Within DFT-r2SCAN, Ni₄PdAlGa₂ in P4/mmm is found to have a N(E) within ~0.4 eV of EF of 0.406 states/eV per atom and a formation energy referenced to the P4/mmm phases of Ni₄PdAl₃ and Ni₄PdGa₃ of -5.891 meV atom⁻¹. BaMg₂MnSe₄ in Cmcm was studied in HSE03, where its theoretical largest gap near EF equals 2.355 eV, its theoretical energy gap between occupied and unoccupied states equals 2.355 eV and its largest local magnetic moment (spin contribution) equals 4.376 μ_B. Within DFT-PBEsol, the (110) surface of Zr3ZnN in Cmcm (6.4 Å film) is found to have a N(E) within ~0.2 eV of EF of 1.199 states/eV per atom. the (101) Nb₅W₄Al surface in P4/mmm (9.5 Å film) was studied in DFT-r2SCAN, where its ⟨dNN⟩ equals 2.698 angstrom, its vertical distance between the film's topmost and bottommost nuclei equals 8.945 angstrom and its minimum atomic pair distance r_min equals 2.606 angstrom. NbMo₃S₄Se₄ in Cm was studied in DFT-r2SCAN, where its theoretical E_gap equals 0.00 eV. The (100) surface of Fe5Ir in Cmmm (6.1 Å film) was studied in PBEsol+DMFT, where its long-time d-shell moment in the paramagnet (maximum over sites) equals 2.440 μ_B and its largest unscreened (instantaneous) d-shell local moment equals 2.718 μ_B. Within DFT-HSE06, NaMgCuF₆ in P312 is found to have a largest local magnetic moment (spin contribution) of 1.304 μ_B. ZnTiF6 in R-3 was studied in DFT-PBEsol, where its enthalpy of formation equals -3.01 eV per atom. the (110) L-Mg₂NF surface (7.4 Å film) was studied in HSEsol, where its conduction band minimum below the vacuum level equals 3.05 eV. Within PET-OMAD-S (machine-learned potential), a neutral Cu-on-La antisite in LaCu2GaSn in P4/nmm (30-atom cell, from the pure elements) is found to have a defect formation energy of 3.38 eV. the (001) NiZnAs surface in P4/nmm (16.6 Å film) was studied in OFR2, where its vacuum work function equals 4.45 eV. rocksalt magnesium telluride was studied in DFT-PBEsol, where its photon energy at which the absorption coefficient reaches 10 μm⁻¹ equals 2.458 eV, its power reflection coefficient at 589 nm equals 33.37 %, its refractive index at 589 nm equals 3.735, its optical constant k at λ = 589 nm equals 0.018, its refractive index at 193 nm equals 1.112 and its optical constant k at λ = 193 nm equals 2.678. Within optB88-vdW, a neutral La vacancy in LaPdGeP in P4/nmm (32-atom cell) is found to have a N(E) within ~0.4 eV of EF of 0.511 states/eV per atom. Within DFT-r2SCAN, a Cd-for-Mg substitution in MgYCu in C2/m (1 in 12) is found to have a N(E) within ~0.4 eV of EF of 0.670 states/eV per atom. Within DFT (LDA), the (100) Mg₂PtAg₃O₆ surface in C2/m (7.6 Å film) is found to have a N(E) within ~0.2 eV of EF of 0.493 states/eV per atom. TaTe₅ in Cmcm was studied in rVV10, where its N(E) within ~0.4 eV of EF equals 0.524 states/eV per atom. Within vdW-DF3-opt2, a (001) film of Ni8Ga2Sb (about 11 Å thick (on the ordered crystal's own axes), with Pt for the outermost Ni) is found to have a theoretical E_gap of 0.00 eV. Within r²SCAN+rVV10, a N-for-O substitution (site 4 of 4) in TiSi₃O₈ in P2/m (12.5% N) is found to have a total spin magnetic moment of the cell of 1 μ_B and a largest local magnetic moment (spin contribution) of 0.600 μ_B. the (010) Nb₂NiAs surface in P2₁/m (7.2 Å film) was studied in BEEF-vdW, where its theoretical E_gap equals 0.00 eV. In₄Ga₄As₅Sb₃ in Amm2 was studied in MACE-MPA-0 (machine-learned potential), where its bulk modulus equals 49 GPa. CsRbSb₂S₄ in C2 was studied in r²SCAN+D4+SOC, where its hole effective mass (harmonic mean over directions) equals 1.945 m0. Mn substituting for Cu in stannite Cu2CdSiTe4 in I-42m (1 in 8) was studied in DFT-r2SCAN (remark: doubtful: the moment doesn't fit the electron count, so bands are partly filled on this k-mesh), where its total spin magnetic moment of the cell equals 4.368 μ_B and its largest local magnetic moment (spin contribution) equals 4.152 μ_B. An Y-for-Ba substitution in Ba₂Ag₃Sn₅ in C222 (1 in 6) was studied in DFT-PBEsol, where its substitution energy E_sub equals 1.34 eV. Within r²SCAN+D3(BJ), Sr2CaRuO6 in Fm-3m (remark: not the ground state) is found to have an enthalpy of formation of -2.41 eV per atom. TaAlCoCu₃ in R3m was studied in DFT-PBEsol (remark: doubtful: the cell and its end members may not have kept one structure), where its formation energy referenced to the F-43m phases of TaAlCo₄ and TaAlCu₄ equals -36.79 meV atom⁻¹. The neutral Te vacancy (site 2 of 5) in a sheet of hafnium pentatelluride (HfTe₅) (30-atom cell) was studied in DFT-HSE06, where its height difference Δz between the highest and lowest atoms equals 4.356 angstrom, its average displacement of first-nearest-neighbor atoms away from the defect site equals 0.009 angstrom and its largest displacement of a host atom equals 1.016 angstrom. Within DFT-PBEsol, nickel arsenic sulfide (NiAsS) in Pca2₁ (remark: without LO-TO splitting) is found to have a highest-frequency Γ mode without LO–TO splitting of 346 cm⁻¹. MnAu₂Ga in Fm-3m was studied in DFT-PBEsol, where its enthalpy of formation equals -0.08 eV per atom. Within WC, a neutral H interstitial in KHBr₂ in P6₃/mmc (32-atom cell) (remark: doubtful) is found to have a total spin magnetic moment of the cell of 0.000 μ_B and a largest local magnetic moment (spin contribution) of 0.000 μ_B. TaWMo4 in Cmmm was studied in DFT-PBEsol, where its theoretical E_gap equals 0.00 eV. A sheet of InAt3 in C2/m (1 layer) was studied in DFT (LDA), where its hole effective mass (harmonic mean over directions) equals 0.504 m0. Within DFT-HSE06, the (110) surface of Ti2TaFe in P4/mmm (8.4 Å film) (remark: doubtful: it includes the strain energy of another functional's geometry) is found to have an E_surf of 2.53 J m-2.